{"formula": "alpha-Al2O3", "case": "Ca_Al–Ca_Al center, charge -1, spin 1/2, about C1 symmetry, nucleus: Al with 6 O at 1.82 to 1.97 Å, 1.92 Å from the atom with the most spin", "xc": "r²SCAN on HSE06 geometries", "quadrupole coupling constant C_Q(²⁷Al) [MHz]": 3.68, "spin density integrated over the atom's Voronoi cell [electrons]": -0.007}
{"formula": "RuAl(110) bearing 4.0 F per nm² on the terrace", "case": "etch step *RuF2 + *F → RuF3(g) (the Ru is an adatom, and takes F from the terrace), periodic surface cell, 1.00 nm² in area", "xc": "RPBE//r²SCAN+rVV10", "remark": "not checked against measurements; a higher saddle may lie on the way; a structure isn't fully relaxed; its electronic state is in doubt; r2SCAN+rVV10's magnetism here may be an artefact; the open-shell product is less sure", "overall barrier including desorption (largest rise from any state to a later one) [eV]": 3.74}
{"formula": "IrAl", "sg": "Pm-3m, No. 221", "case": "chromium on an aluminum site at an antiphase domain boundary lying on (110), R = 1/2[1-11], after in-plane sliding away from the ideal structure", "xc": "r2SCAN", "remark": "not checked against measurements", "segregation energy at the site closest to the fault plane (negative = bound) [eV]": 0.119, "minimum segregation energy among sites near the fault, negative if attractive [eV]": -0.034}
{"formula": "reaction Co(acac)2(g) + 6 HCOOH(g) → Co(s) + 16 CO(g) + 13 H2(g)", "case": "acac: acetylacetonate", "xc": "ωB97M(2) with measured sublimation enthalpies", "remark": "the same calculation in ωB97M-V missed its lab check", "reaction enthalpy at 298 K [eV]": 13.42}
{"formula": "HfZrO4", "sg": "Pc, No. 7", "case": "C_O defect, 1Hf+2Zr-coordinated O site (mean 2.11 Å), net spin polarization 1 μB in the +1 charge state and 0 μB in the 0 charge state, +1 state taken in its metastable configuration", "xc": "HISS", "remark": "one charge is never the lowest (negative U); this method missed its lab check", "(+/0) donor level above the valence band [eV]": 3.68, "(+/0) donor level below the conduction band [eV]": 2.82}
{"formula": "F-bearing amorphous SiO2, rearranged", "case": "one impact of a neutral 50 eV Ar atom, off-normal angle 30°, line of incidence missing O at 2.6 Å below the top by 1.24 Å and Si at 4.0 Å below the top by 1.90 Å, substrate at 0 K", "xc": "r²SCAN molecular dynamics", "remark": "one trajectory, not a mean; a learned potential made the glass", "minimum projectile–F distance along the trajectory [Å]": 2.35, "minimum projectile–H distance along the trajectory [Å]": 2.31, "minimum projectile–O distance along the trajectory [Å]": 1.69, "minimum projectile–Si distance along the trajectory [Å]": 2.20, "highest recoil energy among the slab's oxygen atoms [eV]": 6.12, "highest recoil energy among the slab's silicon atoms [eV]": 0.98}
{"formula": "Ge-H bond cleavage of cluster GeH(SiH3)2-H (SiGe model) by HF2⁻(aq) with NH4⁺(aq)", "case": "explicit solvation by 3 extra waters, 1 molar etchant in preassociated form, direct channel, not via an adduct", "xc": "ωB97M-V/SMD//B3LYP-D4", "remark": "this method missed its lab check; the change with temperature is unreliable; ωB97M-V's barriers for Ge and SiGe are far above those from measured etch rates", "Gibbs free energy barrier at 80 °C (largest rise from the reactants or any preceding minimum) [kJ mol⁻¹]": 142.2, "common logarithm of the transition-state theory (TST) rate per bond per second with 1 molar pre-associated etchant at 80 °C": -8.2}
{"formula": "clean (111) surface of copper", "case": "N atom (bonded to 2 C and Ti, and to Cu of the surface; one of 2 alike) of intact adsorbed Ti(NMe2)4, surface coverage 0.67 nm⁻²", "xc": "r²SCAN+rVV10", "d_min(N–C) [Å]": 1.46, "N-C bond length (max) [Å]": 1.47, "N–Ti bond length [Å]": 2.01, "N(adsorbate)-Cu(surface) bond distance [Å]": 2.12, "perpendicular height above the outermost heavy atom of the adsorbate-free substrate [Å]": 2.4}
{"formula": "(10-10)-oriented AlN whose outermost Al atoms each carry one NH2 and whose outermost N atoms each carry one H", "case": "surface N atom (bonded to H and Al, and to Si of the adsorbate; accepting an H bond from N, donating an H bond to N; level with the adsorbate-free surface's top heavy atom) beside the adsorbed product of the step N-H* + SiH3(NiPr2) → N-SiH3* + HNiPr2, surface coverage 1.08 nm⁻²", "xc": "r²SCAN ΔSCF on r²SCAN+rVV10 geometries", "remark": "its lab check passed, but had no case like this; the product may have lower forms", "N 1s binding energy (referenced to the vacuum level of the adsorbate-free surface, calibrated to one measured line) [eV]": 401.46, "ΔE_B(N 1s) relative to the substrate line [eV]": 0.60, "initial-state contribution to the N 1s core-level shift relative to the substrate peak [eV]": -0.07, "final-state contribution to the N 1s core-level shift relative to the substrate peak [eV]": 0.67}
{"formula": "gaseous Sc(MeCp)3", "case": "name: tris(methylcyclopentadienyl)scandium", "xc": "binary-encounter-Bethe (BEB) theory on G0W0 levels//ωB97X-D3(BJ)", "remark": "not checked against measurements", "maximum of the total ionization cross section σ_ion(E) for electron collisions [Å²]": 50.7, "energy of the electron-impact ionisation cross-section maximum [eV]": 70}
{"formula": "perovskite modification of BaTiO3", "case": "(001) film clamped to the lattice of LaNiO3, space group P4mm, pseudocubic axes a ≤ b, single domain at 0 K and fixed strain", "xc": "PBEsol", "remark": "the same calculation in r2SCAN+rVV10 missed its lab check; the cell is polar, so this may be a frozen ferroelectric's response", "mean zero-frequency dielectric permittivity ε(0)": 34.9, "out-of-plane static dielectric constant": 17.2, "ε_a(0)": 43.7, "total (electronic + ionic) dielectric constant along b": 43.7, "static relative permittivity along the c axis": 17.2}
{"formula": "reaction Ru(dmpd)2* → Ru(dmpd)* + dmpd* on Ru(0001) precovered with 3.8 NH per nm²", "case": "1.59 nm² cell, dmpd: 2,4-dimethylpentadienyl", "xc": "r²SCAN+rVV10//rev-vdW-DF2", "remark": "the same calculation in rev-vdW-DF2 missed its lab check on clean surfaces' barriers; the path may rise further; any barrier to entering the layer is left out; only an estimate, as no saddle converged", "transition-state energy referenced to the vapour-phase reactant [eV]": -0.77}